Relaxed structures from a DFT study of the reaction SiH3CH3* → SiH2CH3* + H* on Si-terminated NiSi2(111) precovered with 9.5 Cl per nm²

They can include metastable forms and reference structures, such as a clean host or a free molecule. Learned potentials proposed many of the starting structures, and made any amorphous part.

A slab (Cl11Ni36Si72), relaxed in rev-vdW-DF2 with the first 54 atoms held:
119
Lattice="11.5344 0 0 -5.7672 9.9891 0 0 0 30" pbc="T T F"
Si 0 2.22 6
Si 3.845 2.22 6
Si 7.69 2.22 6
Si -1.922 5.55 6
Si 1.922 5.55 6
Si 5.767 5.55 6
Si -3.845 8.879 6
Si 0 8.879 6
Si 3.845 8.879 6
Ni 1.922 1.11 6.785
Ni 5.767 1.11 6.785
Ni 9.612 1.11 6.785
Ni 0 4.44 6.785
Ni 3.845 4.44 6.785
Ni 7.69 4.44 6.785
Ni -1.922 7.769 6.785
Ni 1.922 7.769 6.785
Ni 5.767 7.769 6.785
Si 0 0 7.57
Si 3.845 0 7.57
Si 7.69 0 7.57
Si -1.922 3.33 7.57
Si 1.922 3.33 7.57
Si 5.767 3.33 7.57
Si -3.845 6.659 7.57
Si 0 6.659 7.57
Si 3.845 6.659 7.57
Si 1.922 1.11 9.139
Si 5.767 1.11 9.139
Si 9.612 1.11 9.139
Si 0 4.44 9.139
Si 3.845 4.44 9.139
Si 7.69 4.44 9.139
Si -1.922 7.769 9.139
Si 1.922 7.769 9.139
Si 5.767 7.769 9.139
Ni 0 0 9.924
Ni 3.845 0 9.924
Ni 7.69 0 9.924
Ni -1.922 3.33 9.924
Ni 1.922 3.33 9.924
Ni 5.767 3.33 9.924
Ni -3.845 6.659 9.924
Ni 0 6.659 9.924
Ni 3.845 6.659 9.924
Si 0 2.22 10.709
Si 3.845 2.22 10.709
Si 7.69 2.22 10.709
Si -1.922 5.55 10.709
Si 1.922 5.55 10.709
Si 5.767 5.55 10.709
Si -3.845 8.879 10.709
Si 0 8.879 10.709
Si 3.845 8.879 10.709
Si -1.899 3.308 12.281
Si 1.935 3.345 12.268
Si 5.786 3.291 12.274
Si 0.04 6.645 12.303
Si 3.899 6.636 12.261
Si 7.707 6.625 12.299
Si -5.746 9.984 12.271
Si -1.9 9.986 12.301
Si 1.962 9.971 12.28
Ni 0.019 2.216 13.039
Ni 3.828 2.228 13.028
Ni 7.723 2.184 13.043
Ni 1.988 5.568 13.041
Ni 3.894 8.856 13.033
Ni -1.887 5.508 13.069
Ni 5.797 5.484 13.055
Ni -3.85 8.869 13.06
Ni 0.052 8.882 13.071
Si -1.899 7.757 13.723
Si 1.929 1.104 13.88
Si 5.756 1.143 13.866
Si 9.647 1.084 13.863
Si 0.094 4.435 13.877
Si 7.729 4.391 13.9
Si 5.774 7.69 13.891
Si 1.979 7.773 13.909
Si 3.867 4.426 13.989
Si 0.084 2.21 15.424
Si 7.702 2.209 15.444
Si 3.747 2.254 15.423
Si 2.083 5.641 15.446
Si 3.901 8.806 15.409
Si 5.842 5.37 15.454
Si -1.786 5.497 15.501
Si -3.861 8.801 15.472
Si 0.028 8.947 15.503
Ni -1.872 7.744 15.933
Ni 9.664 1.083 16.12
Ni 5.693 1.201 16.124
Ni 0.201 4.458 16.137
Ni 1.913 0.972 16.157
Ni 7.888 4.401 16.186
Ni 5.788 7.593 16.184
Ni 1.905 7.893 16.196
Ni 3.874 4.411 16.399
Si -3.719 6.668 16.883
Si -0.013 6.674 16.892
Si 5.67 9.802 16.915
Si -1.874 9.9 16.875
Si 7.631 0.193 16.971
Si -1.649 3.287 16.954
Si 5.205 2.925 17.611
Si 1.917 3.966 17.629
Si 4.485 6.304 17.625
Cl 7.075 3.827 18.239
Cl 1.685 1.867 18.263
Cl 2.81 7.523 18.26
Cl -3.478 6.783 18.93
Cl -0.249 6.827 18.935
Cl -1.896 9.595 18.916
Cl 7.562 0.404 19.046
Cl -1.482 3.235 19.032
Cl 4.65 2.586 19.588
Cl 1.912 4.618 19.606
Cl 5.067 6.018 19.606
